| Crystal | Space group | Case | Theory | Remark | Result |
|---|---|---|---|---|---|
| wurtzite beryllium oxide | P6₃mc | V_O-F_O complex, charge +1 | r²SCAN | such values missed their lab check | initial-state O 1s core-level shift (CLS) in binding energy vs. pristine bulk, mean over 4 atoms 2.3 Å from the defect centre 0.80 eV; defect-induced change in the 1s binding energy of one oxygen atom 3.3 Å from the center of the defect (initial-state model, relative to the perfect crystal) 0.70 eV; defect-induced change in the 1s binding energy of one oxygen atom 3.4 Å from the center of the defect (initial-state model, relative to the perfect crystal) 0.78 eV; initial-state O 1s core-level shift (CLS) in binding energy vs. pristine bulk, mean over 2 atoms 3.8 Å from the defect centre 0.69 eV |
| monoclinic zirconia | - | Si_Zr-N_O complex, charge -1, on the O site with 4 Zr at 2.15 to 2.27 Å | r²SCAN | such values missed their lab check | defect-induced change in the 1s binding energy of one oxygen atom 3.2 Å from the center of the defect (initial-state model, relative to the perfect crystal) -0.78 eV; defect-induced change in the 1s binding energy of one oxygen atom 3.4 Å from the center of the defect (initial-state model, relative to the perfect crystal) -0.11 eV; defect-induced change in the 1s binding energy of one oxygen atom 3.6 Å from the center of the defect (initial-state model, relative to the perfect crystal) -0.29 eV; defect-induced change in the 1s binding energy of one oxygen atom 3.9 Å from the center of the defect (initial-state model, relative to the perfect crystal) -0.20 eV; defect-induced change in the 1s binding energy of one oxygen atom 4.8 Å from the center of the defect (initial-state model, relative to the perfect crystal) -0.37 eV; defect-induced change in the 1s binding energy of one oxygen atom 5.1 Å from the center of the defect (initial-state model, relative to the perfect crystal) -0.35 eV |
| HZO (HfZrO₄) | Pc | point defect Al_Zr, polar orthorhombic phase, Hf and Zr in alternate (001) planes, charge -1 | r²SCAN | such values missed their lab check | oxygen 1s initial-state core-level shift (CLS) in binding energy with respect to the pristine crystal, for the one atom with the lower value among 2 inequivalent types 1.9 Å from the center of the defect -0.42 eV; initial-state O 1s core-level shift (CLS, binding-energy scale) from pristine bulk for one atom in the shell 1.9 Å from the defect center, higher in value of the shell's 2 site classes -0.32 eV; O 1s BE shift vs. the defect-free crystal in the initial-state approximation (single atom 2.0 Å from the defect centre, 3rd highest in value of 3 environments at this distance) -0.53 eV; O 1s BE(defective) − BE(pristine), initial state only, single atom, 2nd highest value of 3 kinds of site at 2.0 Å from the defect centre -0.43 eV; initial-state ΔE_B(O 1s), defective minus perfect crystal, for a single atom 2.0 Å from the defect centre (highest signed value of 3 site types there) -0.34 eV; defect-induced change in the 1s binding energy of one oxygen atom 2.1 Å from the center of the defect (initial-state model, relative to the perfect crystal) -0.27 eV |
| α-quartz SiO2 | P3221 | F on O's site next to a vacancy of Si, charge -3 | r²SCAN | such values missed their lab check; an unsure alignment | defect-induced change in the 1s binding energy of one oxygen atom 0.8 Å from the center of the defect (initial-state model, relative to the perfect crystal) -2.47 eV; defect-induced change in the 1s binding energy of one oxygen atom 2.0 Å from the center of the defect (initial-state model, relative to the perfect crystal) -2.38 eV; defect-induced change in the 1s binding energy of one oxygen atom 2.5 Å from the center of the defect (initial-state model, relative to the perfect crystal) -3.65 eV; defect-induced change in the 1s binding energy of one oxygen atom 2.6 Å from the center of the defect (initial-state model, relative to the perfect crystal) -2.27 eV; defect-induced change in the 1s binding energy of one oxygen atom 2.9 Å from the center of the defect (initial-state model, relative to the perfect crystal) -2.17 eV; oxygen 1s initial-state core-level shift (CLS) in binding energy with respect to the pristine crystal, for the one atom with the lower value among 2 inequivalent types 3.0 Å from the center of the defect -5.68 eV |
| wurtzite zinc oxide | - | point defect Hf_Zn, charge +2 | r²SCAN | such values missed their lab check | initial-state O 1s core-level shift (CLS) in binding energy vs. pristine bulk, mean over 4 atoms 2.0 Å from the defect centre 1.56 eV; defect-induced change in the 1s binding energy of one oxygen atom 3.0 Å from the center of the defect (initial-state model, relative to the perfect crystal) 1.09 eV |
| monoclinic HfO2 | P21/c | interstitial Cu, charge -1 | r²SCAN | such values missed their lab check | oxygen 1s initial-state core-level shift (CLS) in binding energy with respect to the pristine crystal, for the one atom with the lower value among 2 inequivalent types 2.0 Å from the center of the defect 0.04 eV; initial-state O 1s core-level shift (CLS, binding-energy scale) from pristine bulk for one atom in the shell 2.0 Å from the defect center, higher in value of the shell's 2 site classes 0.43 eV; oxygen 1s initial-state core-level shift (CLS) in binding energy with respect to the pristine crystal, for the one atom with the lower value among 2 inequivalent types 2.4 Å from the center of the defect -0.33 eV; initial-state O 1s core-level shift (CLS, binding-energy scale) from pristine bulk for one atom in the shell 2.4 Å from the defect center, higher in value of the shell's 2 site classes -0.04 eV; oxygen 1s initial-state core-level shift (CLS) in binding energy with respect to the pristine crystal, for the one atom with the lower value among 2 inequivalent types 2.8 Å from the center of the defect -0.22 eV; initial-state O 1s core-level shift (CLS, binding-energy scale) from pristine bulk for one atom in the shell 2.8 Å from the defect center, higher in value of the shell's 2 site classes -0.14 eV |
| α-alumina | - | F_O-C_Al complex, charge +2 | r²SCAN | such values missed their lab check | initial-state O 1s core-level shift (CLS, binding-energy scale) from pristine bulk for one atom in the shell 3.5 Å from the defect center, higher in value of the shell's 2 site classes 0.49 eV; O 1s BE shift vs. the defect-free crystal in the initial-state approximation (single atom 3.6 Å from the defect centre, 3rd highest in value of 3 environments at this distance) 0.64 eV; O 1s BE(defective) − BE(pristine), initial state only, single atom, 2nd highest value of 3 kinds of site at 3.6 Å from the defect centre 0.75 eV; initial-state ΔE_B(O 1s), defective minus perfect crystal, for a single atom 3.6 Å from the defect centre (highest signed value of 3 site types there) 1.11 eV; defect-induced change in the 1s binding energy of one oxygen atom 4.0 Å from the center of the defect (initial-state model, relative to the perfect crystal) 0.56 eV |
| InGaZnO4 | P2/m | Zn on Ga's site next to a vacancy of O, Ga and Zn ordered in rows, charge -1, on the O site with 2 Ga at 1.88 to 2.15 Å and 2 Zn at 1.97 Å | r²SCAN | such values missed their lab check | initial-state O 1s core-level shift (CLS) in binding energy vs. pristine bulk, mean over 2 atoms 4.0 Å from the defect centre -0.42 eV; defect-induced change in the 1s binding energy of one oxygen atom 4.1 Å from the center of the defect (initial-state model, relative to the perfect crystal) -0.43 eV |
| monoclinic gallium oxide | - | Oᵢ-Ge_Ga complex, charge +1, on the Ga site with 6 O at 1.94 to 2.08 Å and the O site with 3 Ga at 1.84 to 1.94 Å | r²SCAN | such values missed their lab check | defect-induced change in the 1s binding energy of one oxygen atom 2.8 Å from the center of the defect (initial-state model, relative to the perfect crystal) 0.84 eV; oxygen 1s initial-state core-level shift (CLS) in binding energy with respect to the pristine crystal, for the one atom with the lower value among 2 inequivalent types 3.1 Å from the center of the defect 0.07 eV; initial-state O 1s core-level shift (CLS, binding-energy scale) from pristine bulk for one atom in the shell 3.1 Å from the defect center, higher in value of the shell's 2 site classes 0.49 eV; defect-induced change in the 1s binding energy of one oxygen atom 3.2 Å from the center of the defect (initial-state model, relative to the perfect crystal) 0.47 eV |
| alpha-quartz GeO2 | P3121 | P on Ge's site, charge +1 | r²SCAN | such values missed their lab check | initial-state O 1s core-level shift (CLS) in binding energy vs. pristine bulk, mean over 4 atoms 1.5 Å from the defect centre 1.57 eV; initial-state Ge 2p core-level shift (CLS) in binding energy vs. pristine bulk, mean over 4 atoms 3.1 Å from the defect centre 1.00 eV; mean O 1s BE shift vs. defect-free bulk in the initial-state approximation (2 atoms 3.4 Å from the defect centre, lower-valued of 2 groups at this distance) 0.51 eV; initial-state O 1s core-level binding energy shift relative to the pristine crystal, averaged over 2 atoms at 3.4 Å from the defect center (higher value of 2 inequivalent site types at that distance) 0.70 eV; initial-state O 1s core-level shift (CLS) in binding energy vs. pristine bulk, mean over 2 atoms 3.6 Å from the defect centre 0.67 eV; defect-induced change in the 1s binding energy of one oxygen atom 4.0 Å from the center of the defect (initial-state model, relative to the perfect crystal) 0.70 eV |
| hexagonal lanthanum oxide | - | Oᵢ-Hᵢ complex, charge -1, on the O site with 6 La at 2.73 Å | r²SCAN | such values missed their lab check | oxygen 1s initial-state core-level shift (CLS) in binding energy with respect to the pristine crystal, for the one atom with the lower value among 2 inequivalent types 1.2 Å from the center of the defect -0.31 eV; initial-state O 1s core-level shift (CLS, binding-energy scale) from pristine bulk for one atom in the shell 1.2 Å from the defect center, higher in value of the shell's 2 site classes -0.20 eV; initial-state O 1s core-level shift (CLS) in binding energy vs. pristine bulk, mean over 4 atoms 3.1 Å from the defect centre -0.09 eV; initial-state O 1s core-level shift (CLS) in binding energy vs. pristine bulk, mean over 2 atoms 3.5 Å from the defect centre -0.31 eV; defect-induced change in the 1s binding energy of one oxygen atom 4.1 Å from the center of the defect (initial-state model, relative to the perfect crystal) -0.09 eV |
| cubic Y2O3 | Ia-3 | F on O's site, charge +1 | r²SCAN | such values missed their lab check | initial-state O 1s core-level shift (CLS) in binding energy vs. pristine bulk, mean over 4 atoms 2.9 Å from the defect centre 0.37 eV; defect-induced change in the 1s binding energy of one oxygen atom 3.0 Å from the center of the defect (initial-state model, relative to the perfect crystal) 0.36 eV; defect-induced change in the 1s binding energy of one oxygen atom 3.4 Å from the center of the defect (initial-state model, relative to the perfect crystal) 0.29 eV; initial-state O 1s core-level shift (CLS) in binding energy vs. pristine bulk, mean over 3 atoms 3.5 Å from the defect centre 0.30 eV; initial-state O 1s core-level shift (CLS) in binding energy vs. pristine bulk, mean over 2 atoms 3.7 Å from the defect centre 0.28 eV; defect-induced change in the 1s binding energy of one oxygen atom 4.5 Å from the center of the defect (initial-state model, relative to the perfect crystal) 0.37 eV |
| c-indium oxide | - | Sn_In-N_O complex, charge 0, on the In site with 6 O at 2.18 Å | r²SCAN | such values missed their lab check | initial-state O 1s core-level shift (CLS) in binding energy vs. pristine bulk, mean over 2 atoms 2.3 Å from the defect centre 0.06 eV; initial-state O 1s core-level shift (CLS) in binding energy vs. pristine bulk, mean over 2 atoms 2.5 Å from the defect centre 0.23 eV; defect-induced change in the 1s binding energy of one oxygen atom 3.2 Å from the center of the defect (initial-state model, relative to the perfect crystal) 0.29 eV; oxygen 1s initial-state core-level shift (CLS) in binding energy with respect to the pristine crystal, for the one atom with the lower value among 2 inequivalent types 3.4 Å from the center of the defect -0.22 eV; initial-state O 1s core-level shift (CLS, binding-energy scale) from pristine bulk for one atom in the shell 3.4 Å from the defect center, higher in value of the shell's 2 site classes -0.12 eV; defect-induced change in the 1s binding energy of one oxygen atom 3.5 Å from the center of the defect (initial-state model, relative to the perfect crystal) -0.09 eV |